We ran r²SCAN on the Ta4Nb3(0001) surface [R-3m] (13.2 Å thick film) and found that its near-Fermi-level density of states (DOS, window half-width ≈ 0.2 eV) is 1.171 states/eV per atom.

We ran GGA-PBEsol on the (11-20) surface of TiIrGe [P-6m2] (8.5 Å film) and found that its near-Fermi-level density of states (DOS, window half-width ≈ 0.2 eV) is 1.005 states/eV per atom.

When the Cr4ZnC2P(11-20) surface [P-6m2] (5.7 Å thick film) is calculated with GGA-PBEsol, the near-Fermi-level density of states (DOS, window half-width ≈ 0.2 eV) is 0.872 states/eV per atom, the DOS spin polarization near EF is 2.63 % and the largest local magnetic moment (spin contribution) is 1.898 μ_B.

When the HfPdCuSi2(100) surface [I-4m2] (5.6 Å thick film) is calculated with DFT-LDA, the near-Fermi-level density of states (DOS, window half-width ≈ 0.2 eV) is 0.749 states/eV per atom.

When the (001) surface of In3Se2S2 [C2/m] (6.6 Å film) is calculated with HSE, the near-Fermi-level density of states (DOS, window half-width ≈ 0.2 eV) is 0.211 states/eV per atom.

When MnCo5Ga2 [I4/mmm] is calculated with HSE, the near-Fermi-level density of states (DOS, window half-width ≈ 0.2 eV) is 0.273 states/eV per atom, the DOS spin polarization near EF is -7.87 % and the largest local magnetic moment (spin contribution) is 3.617 μ_B.

When the Ta2Ni3Zn(10-10) surface [P63/mmc] (12.6 Å thick film) is calculated with r²SCAN, the near-Fermi-level density of states (DOS, window half-width ≈ 0.2 eV) is 1.026 states/eV per atom.

When the Pd3Sn4(10-11) surface [R-3m] (11.0 Å thick film) is calculated with r²SCAN, the near-Fermi-level density of states (DOS, window half-width ≈ 0.2 eV) is 0.409 states/eV per atom.

We ran GGA-PBEsol on the Sc2RuNi(110) surface [P4/mmm] (11.2 Å thick film) and found that its near-Fermi-level density of states (DOS, window half-width ≈ 0.2 eV) is 0.672 states/eV per atom.

We ran GGA-PBEsol on the TiPdAu(110) surface [I4mm] (9.4 Å thick film) and found that its near-Fermi-level density of states (DOS, window half-width ≈ 0.2 eV) is 0.710 states/eV per atom.

We ran HSE on a (10-10) thin film of MgSc3In2 (~9 Å slab cut parallel to the {211} planes of the cubic parent structure) and found that its near-Fermi-level density of states (DOS, window half-width ≈ 0.2 eV) is 0.679 states/eV per atom.

We ran r2SCAN+SOC on the SrAu3Sn2(110) surface [C2/m] (9.2 Å thick film) and found that its near-Fermi-level density of states (DOS, window half-width ≈ 0.2 eV) is 0.323 states/eV per atom.